magnesia, hydrogen interstitial complexed with a gallium substitutional on magnesium, charge +1, spin 1/2, about C4v symmetry, nucleus: Mg with 6 O at 2.08 to 2.12 Å, 4.46 Å from the atom with the most spin, mean of 4 alike by PBEsol on HSE06 geometries (remark: this charge is never the stable one) → ²⁵Mg NQCC -1.09 MHz, net spin within the atom's Voronoi cell 0.008 electrons